Simulation summary

At the SevenNet-l3i5 (machine-learned potential) level, La8O4SeS7 (Pm, no. 6) shows a K0 of 56 GPa.